Simulation summary

When a neutral molybdenum monovacancy (V_Mo) (site 4 of 4) in Mo4SSe6Te [Pm] (24-atom cell, from the pure elements) is calculated with HSE06+D3(BJ) (remark: doubtful: it includes the strain energy of another functional's geometry), the defect formation energy is 5.9 eV.

We ran PET-OMat-S (machine-learned potential) on a neutral hafnium monovacancy (V_Hf) (site 1 of 2) in ordered Hf0.75Zr0.25Co [R-3m] (32-atom cell, from the pure elements) and found that its defect formation energy is 2.3 eV.

When a neutral germanium monovacancy (V_Ge) (site 1 of 3) in ordered Sn0.5Ge1.5C [P3m1] (24-atom cell, from the pure elements) is calculated with WC (remark: doubtful: it includes the strain energy of another functional's geometry), the defect formation energy is 0.3 eV.

When a neutral Te-on-Sb antisite (site 2 of 4) in Sb6STe8 [Cm] (30-atom cell, from the pure elements) is calculated with r2SCAN+D3(BJ), the defect formation energy is 1.0 eV.

We ran MS2 on a neutral molybdenum monovacancy (V_Mo) (site 2 of 2) in molybdenum mononitride [P6_3/mmc] (32-atom cell, N-rich) (remark: doubtful: it includes the strain energy of another functional's geometry) and found that its defect formation energy is -0.7 eV.

When a neutral aluminum monovacancy (V_Al) (next to 8 Al and 4 W) in W2RhAl5 [P4/mmm] (32-atom cell, from the pure elements) is calculated with SCAN (remark: doubtful: it includes the strain energy of another functional's geometry), the defect formation energy is 2.1 eV.

When a neutral Br interstitial in Rb4AuBr3 [Cmmm] (32-atom cell, from the pure elements) is calculated with AM05 (remark: doubtful: it includes the strain energy of another functional's geometry), the defect formation energy is -1.5 eV.

We ran HSE06+D3(BJ) on a neutral Li interstitial in GeS2O8 [C2/m] (33-atom cell, from the pure elements) (remark: doubtful: it includes the strain energy of another functional's geometry) and found that its defect formation energy is -2.5 eV.

When a neutral O vacancy in Zr4CO [Pnc2] (24-atom cell, from the pure elements) is calculated with r2SCAN+D3(BJ), the defect formation energy is 6.3 eV.

We ran TM on a neutral silver monovacancy (V_Ag) in chalcopyrite silver aluminum sulfide (40-atom cell, from the pure elements) (remark: doubtful: it includes the strain energy of another functional's geometry) and found that its defect formation energy is 1.0 eV.

We ran r2SCAN on a neutral iron antisite on the lead site (Fe_Pb) in Sr2FePbO6 [P2_1/c] (40-atom cell, from the pure elements) (remark: not the ground state) and found that its defect formation energy is -1.7 eV.

When a neutral P interstitial in Ga4Al2P3As3 [Pm] (24-atom cell, from the pure elements) is calculated with HSE06 (remark: doubtful: it includes the strain energy of another functional's geometry), the defect formation energy is 3.5 eV.

We ran BLYP on a neutral sulfur monovacancy (v_S) (next to 1 S and 1 V) in VSnS4 [P2_1/c] (24-atom cell, from the pure elements) (remark: doubtful: it includes the strain energy of another functional's geometry) and found that its defect formation energy is -0.8 eV.

When a neutral iridium monovacancy (V_Ir) (next to 12 Ir) in ZrIr7 [Fm-3m] (32-atom cell, Ir-rich) is calculated with HSE06 (remark: doubtful: it includes the strain energy of another functional's geometry), the defect formation energy is 3.0 eV.

When a neutral nitrogen interstitial defect (N_i) in Ti3VC2 [P6_3/mmc] (48-atom cell, from the pure elements) is calculated with r2SCAN (remark: doubtful: the cells may differ in a second way, such as a distortion that only some of them made, so their differences needn't come from the stated change), the defect formation energy is -4.4 eV.

We ran PBEsol on a neutral arsenic monovacancy (V_As) in Cd3AsI3 [Pm] (28-atom cell, from the pure elements) (remark: doubtful) and found that its defect formation energy is 2.0 eV.